Calculated properties

Cu15Si4 [I-43d, No. 220] / r2SCAN, from the optical spectrum / plasma frequency of the Drude term: 4.23 eV
CoO8SnTa2 [P-42_1m, No. 113] / r2SCAN+U / net magnetization: 0.00 μB/atom
GeN [Cmc2_1, No. 36] / DFT (r2SCAN) / cell volume per atom: 14.9 Å3/atom
Ta2WC3 [P63/mmc] / DFT (r2SCAN) / mass density: 14.89 g/cm^3 / signed distance to the hull of all other phases (positive above): 106 meV per atom / E_coh: 8.20 eV/atom / total DOS at the Fermi energy: 0.24 per eV per atom
(0001)-oriented BaLaO13Si3Y3 surface [P-3, No. 147] / DFT (r2SCAN) / specific surface energy: 0.59 J/m²
GaAlP2 [Cm] / DFT (r2SCAN) / mass density: 3.08 g/cm^3 / signed distance to the hull of all other phases (positive above): 169 meV per atom / E_coh: 3.77 eV/atom
CrB2 [P63/mmc], (11-22) surface, no spin / DFT (r2SCAN) / E_vac − EF: 4.25 eV [experimental value: CrB2 (P6/mmm): work function = 3.36 eV (thermionic constant term, thermionic emission)]
GaVO3 [R-3] / r2SCAN+U / mass density: 5.64 g/cm^3 / signed distance to the hull of all other phases (positive above): 32 meV per atom
ordered MgSe0.75S0.25 [R3m, No. 160] / Boltzmann equation in r2SCAN+rVV10 / relative coherence contribution to the lattice thermal conductivity at 300 K (BTE, r2SCAN): 1.03 % / lattice thermal conductivity anisotropy ratio κ_max/κ_min at 300 K (BTE, r2SCAN): 1.49 / minimum over directions of the lattice thermal conductivity (LTC) at 300 K using r²SCAN with a dispersion correction: 12.2 W/m-K / mean phonon Γ/ω at 300 K (r2SCAN BTE): 0.73 % / κl,avg (300 K, phonon BTE, r2SCAN): 16.15 W/m-K
Bi2Sn2Sr7 [R-3m, No. 166], temperature: 900, bands: hse06, carriers: holes, doping: 19 / AMSET without the carriers' screening of phonons (r2SCAN's bands fitted to HSE06's, with spin-orbit coupling) / Seebeck coefficient calculated with AMSET at 900 K and a hole concentration of 10¹⁹ cm⁻³: 451 uV/K / AMSET power factor S²σ at optimal hole doping at 900 K: 1.7 μW/(cm K²) / maximum p-type power factor along the best axis at 900 K from AMSET: 2.1 μW/(cm K²) / p-type power factor anisotropy at 900 K (AMSET, best-axis peak over worst-axis value at the same doping): 2.3 / peak p-type ZT at 900 K with an assumed lattice thermal conductivity: 0.15
RbKTe2 [P-62m] / r2SCAN+rVV10 / cell volume per atom: 44.4 Å3/atom
CoSeTi [R3m, No. 160] / DFT (r2SCAN) / degree of current spin polarization (negative when minority-spin dominated): 0.00 % / minimum plasma frequency over all directions: 0.94 eV / ħω_p (largest principal component): 1.33 eV / resistivity–MFP product: 82.0 10⁻¹⁶ Ω m² / best-axis ρλ product: 58.7 10⁻¹⁶ Ω m² / ρ0λ along the worst transport axis: 102.5 10⁻¹⁶ Ω m²
BiLiTe2 [Fdd2, No. 43] / r2SCAN+rVV10 / K0: 30 GPa
GeO5TaTl [Pnma, No. 62] / DFT (r2SCAN) / calculated band gap: 3.42 eV
ordered Hf0.5Zr0.5O2 [P2_1, No. 4] / hybrid DFT (HSE06) / calculated smallest valence-to-conduction band separation at the same k-point: 5.85 eV
AgAs5Ga2Si2 [Cc, No. 9] / DFT (r2SCAN) / aa component of the lattice thermal conductivity tensor at 300 K (BTE with r2SCAN force constants): 7.99 W/m-K / phonon thermal conductivity along b at 300 K from r²SCAN Boltzmann transport calculations: 7.29 W/m-K / lattice thermal conductivity along the c axis at 300 K (BTE, r2SCAN): 8.34 W/m-K / cutoff MFP giving half of the total lattice thermal conductivity at 300 K by the BTE with the r2SCAN meta-GGA: 233.7 nm / mean κ_lat at 300 K with no phonon–isotope scattering (r2SCAN phonon BTE): 8.13 W/m-K / r2SCAN BTE 4ph share of heat-carrying phonon scattering at T = 300 K: 9.6 %